Simulation summary

Q: What does r²SCAN give for Mg₂Zn₃Ga [Cm]?
A: The density of electronic states at ε_F is 0.26 per eV per atom.